{"compound": "L12 titanium trialuminide", "method": "linear response in r2SCAN", "λ_ep (r2SCAN, with any SOC correction)": 0.33}
{"compound": "Zr5Si3", "space_group": "I4/mcm", "system": "(111) surface", "method": "r²SCAN", "specific surface energy [J m-2]": 1.92}
{"compound": "Ac2TeZn2", "space_group": "R-3m, rhombohedral", "method": "r2SCAN+rVV10", "crystallographic density D_x [g/cm³]": 7.82, "crystal binding energy relative to isolated atoms [eV/atom]": 3.64}
{"compound": "Hg2O4Te", "space_group": "C2/c, monoclinic", "method": "HSE", "computed minimum direct band gap [eV]": 2.74}